DFT results

Crystal, Symmetry, Case, measured, Method, Result
Heusler Pd2MnSn, -, -, -, r2SCAN meta-GGA, formation energy of the most stable exchange antisite pair 1.02 eV
Sb2Si3O9, P63/m, -, -, r2SCAN+D4, ρ 4.15 g cm⁻³; ΔE vs. competing phases -6 meV/atom
trigonal Sr2TeF2, "P-3m1, #164", -, -, HSE06 hybrid DFT, calculated band gap 2.60 eV
cubic CeIr2, "Fd-3m, #227", -, -, DFT (PBEsol), cell volume per atom 17.8 Å³/atom
TiNiZn2, F-43m, (110) surface, -, r2SCAN meta-GGA, H adsorption energy (r2SCAN) -1.00 eV; ΔE_OH* (r2SCAN) -1.92 eV; ΔE(H*) − ΔE(OH*) computed with r2SCAN 0.92 eV
orthorhombic MnFe2Ga3, "Cmmm, #65", -, -, r2SCAN meta-GGA, largest atomic magnetic moment 3.28 μB; spontaneous magnetization 0.00 T; abs(P(EF)) 0.00 %; energy by which FM order is favored over the best competing order -103 meV per magnetic atom
cubic Lu2IrAg, "Fm-3m, #225", -, -, r2SCAN+rVV10, shear modulus μ 41 GPa; Young's modulus E 112 GPa
2H-SiC, P63mc, -, -, "HSE06 with spin-orbit coupling where it matters, at 300 K", "m*_DOS,e (HSE06) 0.56 m0"
Y2FeCo2, Immm, -, -, r2SCAN meta-GGA, largest atomic magnetic moment 2.78 μB; spontaneous magnetization 0.00 T; abs(P(EF)) 0.00 %; energy by which FM order is favored over the best competing order -38 meV per magnetic atom
PdSnSe2, Pmn21, "(101) surface, sites: 1", -, "RPA, on RPBE's structures", E_ads(O) from the RPA 1.32 eV
La2O2(SO4), C2/c, (20-1) surface, -, r2SCAN+rVV10, electron affinity Eea calculated with a semilocal XC functional 1.27 eV; ionisation energy I at the semilocal level 6.55 eV
gamma-trititanium pentaoxide, "C2/c, #15", -, "density 4.35 g/cm³ (γ, monoclinic, X-ray density)", r2SCAN meta-GGA, ρ 4.35 g cm⁻³; ΔE vs. competing phases 7 meV/atom; DOS at the Fermi level 0.47 per eV per atom